{"formula": "CaZrP2", "sg": "#166", "case": "titanium-for-zirconium substitution, 1 in 7", "xc": "DFT (r2SCAN)", "ΔE_sub [eV]": 1.1}
{"formula": "TaO2F", "sg": "Imma", "case": "Hf substituting for Ta, 1 in 8", "xc": "DFT (r2SCAN)", "remark": "doubtful", "ΔE_sub [eV]": 1.0}
{"formula": "LaY5Bi6", "sg": "C2/m", "case": "Te substituting for Bi (site 2 of 2), 1 in 18", "xc": "hybrid DFT (HSE06)", "ΔE_sub [eV]": -1.2}
{"formula": "NaPbIrH6", "sg": "#216", "case": "nickel-for-iridium substitution, 1 in 4", "xc": "PET-OMat-S (machine-learned potential)", "ΔE_sub [eV]": 2.1}
{"formula": "V4Mo3Co", "sg": "#123", "case": "tantalum-for-molybdenum substitution (8-fold site), 1 in 12", "xc": "r2SCAN+rVV10", "remark": "doubtful: it includes the strain energy of another functional's geometry", "ΔE_sub [eV]": 0.3}
{"formula": "LaPtPdIn", "sg": "#187", "case": "nickel-for-platinum substitution, 1 in 8", "xc": "SevenNet-0 (machine-learned potential)", "ΔE_sub [eV]": 1.2}
{"formula": "PdP3", "sg": "#204", "case": "boron-for-phosphorus substitution, 1 in 24", "xc": "DFT (PBEsol)", "ΔE_sub [eV]": 1.1}
{"formula": "tetragonal Pt3Al", "sg": "#127", "case": "rhodium-for-aluminum substitution, 1 in 8", "xc": "hybrid DFT (HSE06)", "ΔE_sub [eV]": 4.5}
{"formula": "LaCO", "sg": "#12", "case": "nitrogen-for-carbon substitution, 1 in 8", "xc": "DFT-LDA", "remark": "doubtful: it includes the strain energy of another functional's geometry", "ΔE_sub [eV]": -1.8}
{"formula": "NaAuGe", "sg": "#44", "case": "palladium-for-gold substitution, 1 in 8", "xc": "rVV10", "remark": "doubtful: it includes the strain energy of another functional's geometry", "ΔE_sub [eV]": 0.1}
{"formula": "Ti12NiAl3", "sg": "#123", "case": "cadmium-for-aluminum substitution (site 2 of 2), 1 in 6", "xc": "PET-MAD-S 1.6 (machine-learned potential)", "ΔE_sub [eV]": 1.2}
{"formula": "Ba2AgO3", "sg": "#71", "case": "sodium-for-silver substitution, 1 in 5", "xc": "DFT (PBEsol)", "ΔE_sub [eV]": -1.3}
{"formula": "HfRhAs", "sg": "#62", "case": "gallium-for-arsenic substitution, 1 in 8", "xc": "PET-OMat-S (machine-learned potential)", "ΔE_sub [eV]": 0.3}
{"formula": "Sr4Ag", "sg": "#166", "case": "palladium-for-silver substitution, 1 in 7", "xc": "DFT (r2SCAN)", "ΔE_sub [eV]": -1.1}
{"formula": "BaCuO2", "sg": "P4/mmm", "case": "F substituting for O, 1 in 16", "xc": "DFT (r2SCAN)", "remark": "doubtful", "ΔE_sub [eV]": -2.1}
{"formula": "BaMg2Au2", "sg": "#139", "case": "nickel-for-gold substitution, 1 in 10", "xc": "r2SCAN+rVV10", "ΔE_sub [eV]": 1.7}
{"formula": "hexagonal FeGe", "case": "tantalum-for-germanium substitution (site 2 of 2), 1 in 18", "xc": "DFT (r2SCAN)", "remark": "doubtful: it includes the strain energy of another functional's geometry", "ΔE_sub [eV]": 0.8}
{"formula": "NbW2S3Te3", "sg": "#8", "case": "selenium-for-sulfur substitution (site 2 of 3), 1 in 9", "xc": "rVV10", "ΔE_sub [eV]": 0.6}
{"formula": "Sr3AlO4F", "sg": "#140", "case": "cadmium-for-aluminum substitution, 1 in 4", "xc": "PET-OMat-S (machine-learned potential)", "ΔE_sub [eV]": 6.9}
{"formula": "Ti4CP2N", "sg": "P-3m1", "case": "S substituting for P, 1 in 8", "xc": "DFT (r2SCAN)", "ΔE_sub [eV]": -1.1}
{"formula": "Ti6RhCu", "sg": "#69", "case": "silver-for-copper substitution, 1 in 4", "xc": "DFT (r2SCAN)", "ΔE_sub [eV]": 0.5}
{"formula": "Ca2MnNi3As4", "sg": "#21", "case": "bismuth-for-arsenic substitution (site 1 of 3), 1 in 12", "xc": "DFT (r2SCAN)", "remark": "doubtful: it includes the strain energy of another functional's geometry", "ΔE_sub [eV]": 1.7}
{"formula": "ScZrP2", "sg": "P4/mmm", "case": "B substituting for P (next to 2 Sc and 4 Zr), 1 in 16", "xc": "hybrid DFT (HSE06)", "remark": "doubtful: it includes the strain energy of another functional's geometry", "ΔE_sub [eV]": 1.9}
{"formula": "PdTeI", "sg": "#131", "case": "selenium-for-tellurium substitution, 1 in 8", "xc": "DFT (r2SCAN)", "ΔE_sub [eV]": 0.1}